DFT results

bare RuAl(110), surface Ru atom (bonded to 6 Al and 4 Ru, and to O of the adsorbate; level with the adsorbate-free surface's top heavy atom) beside intact adsorbed MoOCl4, coverage 1.00 per nm²; r²SCAN ΔSCF on r²SCAN+rVV10 geometries (remark: its lab check passed, but had no case like this; at best metastable, as a reacted form is lower); XPS chemical shift of Ru 3d5/2 from the substrate component: -0.14 eV; initial-state term of ΔE_B(Ru 3d5/2) relative to the substrate line: 0.00 eV; screening component of the substrate-referenced ruthenium 3d5/2 binding-energy shift: -0.14 eV